Calculated properties

CrOF in No. 92 | r2SCAN+rVV10 | largest atomic moment 2.27 μB | magnetisation 0.00 T | lead of parallel spins over the best other order -17.6 meV per magnetic atom
K3PtH5 in P4/mbm | r²SCAN | net magnetic moment 0.00 μB/atom
Ti6N in C2/m | r²SCAN | net magnetic moment 0.00 μB/atom
Mn4O3S in I222 | PBE | net magnetic moment 0.00 μB/atom
Ta2CoC MAX phase | r²SCAN | volume 13.3 Å³/atom
La4Ga9Ge in Amm2 | r²SCAN | volume 22.5 Å³/atom
K5LiO2I2 in No. 55 | PBE | net magnetic moment 0.00 μB/atom
UZrN2 in No. 166 | r²SCAN | density 11.11 g/cm³ | energy above competing phases -30 meV/atom | cohesive energy 6.97 eV/atom | states at Fermi level 0.37 per eV per atom
LiMnOF in No. 156 | r2SCAN+U | magnetisation with spins free to turn 0.00 T | net moment per magnetic atom with spins free to turn 0.00 μB
NaCuBe2As2 in No. 129 | HSEsol | computed band gap 0.45 eV
LiPO2F2 in No. 12 | rev-vdW-DF2 | net magnetic moment 0.00 μB/atom
Mo5As4 in No. 87 | r²SCAN | volume 16.9 Å³/atom
α-Gd2S3 | r²SCAN | density 6.12 g/cm³ | cohesive energy 5.74 eV/atom; vs measured: density 6.15 g/cm³ (orthorhombic)
CsKRh2Te4 in R-3m | r²SCAN | shear modulus 25 GPa | Young's modulus 62 GPa
TlMoO4 in No. 164, no spin | r²SCAN | volume 19.1 Å³/atom
K2AgSb in No. 63 | HSE06 | computed band gap 1.69 eV